SnSi7C8 (space group Cm, no. 8), sheared by +3% between the [001] and [010] axes
functional: r2SCAN
hole mass (harmonic mean over directions): 0.689 m_e
energy relative to the unstrained cell: 5.559 meV/atom
shear stress: 5.410 GPa

Ba2InNbO6 (space group P4/mmm, no. 123), biaxially strained by -1% in the (001) plane
functional: PBE
remark: doubtful: the gap is so narrow that the bands may be inverted
hole mass (harmonic mean over directions): 0.622 m_e

ScAl3N4 (space group Cm, no. 8)
functional: PBEsol
hole mass (harmonic mean over directions): 2.763 m_e

YGa2InN4 (space group I-4m2)
functional: rVV10
remark: doubtful: the gap is so narrow that the bands may be inverted
hole mass (harmonic mean over directions): 0.699 m_e

ZrSiC2 (space group R3m, no. 160), uniaxial [0001] strain of +0.8%
functional: PBEsol
hole mass (harmonic mean over directions): 0.773 m_e
energy relative to the unstrained cell: 0.799 meV/atom
uniaxial stress, positive in tension: 2.494 GPa

RbInTe2 (space group I4/mcm, no. 140)
functional: PBE
hole mass (harmonic mean over directions): 0.738 m_e

3C-GaP, +2.4% biaxial strain parallel to (001), zero out-of-plane strain
functional: GLLB-SC
hole mass (harmonic mean over directions): 0.207 m_e
experimental value: unstrained GaP (F-43m): hole mass = 0.67 m_e (300 K)

BaCaHf2O6 (space group Fm-3m, no. 225)
functional: PBEsol
remark: doubtful
hole mass (harmonic mean over directions): 1.186 m_e

chalcopyrite ZnSiAs2, biaxially strained by -1% in the (100) plane
functional: PBEsol+U
hole mass (harmonic mean over directions): 0.168 m_e
energy relative to the unstrained cell: 1.680 meV/atom
mean in-plane stress, positive in tension: -1.228 GPa

InSbOF5 (space group C2/m, no. 12), sheared by +4.5% between the [001] and [010] axes
functional: PBEsol
remark: doubtful
hole mass (harmonic mean over directions): 2.187 m_e

TiSi3O8 (space group C2/m, no. 12), constrained to the GeSi3O8 lattice
functional: vdW-DF-C09
hole mass (harmonic mean over directions): 1.357 m_e

Pb4Ge2Se4TeS (space group Amm2, no. 38)
functional: RPBE
hole mass (harmonic mean over directions): 0.187 m_e

Sr2HfTiO6 (space group Amm2, no. 38), +2% biaxial strain parallel to (001), zero out-of-plane strain
functional: PBEsol
remark: doubtful
hole mass (harmonic mean over directions): 1.380 m_e

Ba3SeTe2 (space group P-6m2, no. 187)
functional: LDA
hole mass (harmonic mean over directions): 0.417 m_e

CsBa2PI2 (space group P-6m2, no. 187)
functional: LDA
remark: doubtful
hole mass (harmonic mean over directions): 1.903 m_e

SrBiO2I (space group Cmcm), -1.5% uniaxial strain along [100]
functional: PBEsol
hole mass (harmonic mean over directions): 1.582 m_e
energy relative to the unstrained cell: 1.429 meV/atom
uniaxial stress, positive in tension: -1.395 GPa

MgZnAsI (space group P3m1)
functional: PBE+D3(BJ)
remark: doubtful
hole mass (harmonic mean over directions): 0.114 m_e

GaB3N3P (space group Pmm2, no. 25), under 2 GPa
functional: GFN1-xTB (tight binding)
hole mass (harmonic mean over directions): 0.626 m_e

Ti2SnO6 (space group C222, no. 21)
functional: PBE
remark: doubtful
hole mass (harmonic mean over directions): 2.664 m_e

ZnSnN2 (space group P21/c, no. 14)
functional: r2SCAN
hole mass (harmonic mean over directions): 0.209 m_e
energy relative to the Ima2 structure: -373.0 meV/atom

Cu3NbSe3S (space group R3m, no. 160), biaxially strained by -1% in the (11-20) plane
functional: RPBE
hole mass (harmonic mean over directions): 0.632 m_e

CdZrO3 (space group R3c), -0.5% biaxial strain in the (10-10) plane
functional: AM05
hole mass (harmonic mean over directions): 2.259 m_e
energy relative to the unstrained cell: 0.465 meV/atom
mean in-plane stress, positive in tension: -1.162 GPa

delafossite ScCuO2 (space group R-3m, no. 166), under 1.5 GPa
functional: r2SCAN
remark: doubtful
hole mass (harmonic mean over directions): 0.979 m_e

Al4PSbAs2 (space group I-4)
functional: r2SCAN
hole mass (harmonic mean over directions): 0.281 m_e

Li2TaNbO6 (space group R-3, no. 148), under 8 GPa
functional: PBEsol
hole mass (harmonic mean over directions): 0.725 m_e

Rb2VNbO6 (space group Fm-3m)
functional: r2SCAN
remark: doubtful
hole mass (harmonic mean over directions): 1.427 m_e

Al3PAs2 (space group I-4m2)
functional: LDA
hole mass (harmonic mean over directions): 0.270 m_e
shear modulus (Hill average): 42.82 GPa
Young's modulus (Hill average): 109.0 GPa
elastic constant C11: 146.1 GPa
elastic constant C12: 33.51 GPa

Al5P2As2Sb (space group I-4m2, no. 119)
functional: PBE
remark: doubtful
hole mass (harmonic mean over directions): 0.420 m_e

CuBiF4 (space group R-3m, no. 166)
functional: PBEsol+U
remark: doubtful
hole mass (harmonic mean over directions): 5.373 m_e

InB2AlN4 (space group P3m1)
functional: PW91
hole mass (harmonic mean over directions): 0.612 m_e

TiGe2O6 (space group C2, no. 5)
functional: r2SCAN
remark: doubtful
hole mass (harmonic mean over directions): 4.222 m_e

GaAlN2 (space group Pmn21), -1.5% biaxial strain in the (100) plane
functional: PW91
hole mass (harmonic mean over directions): 0.630 m_e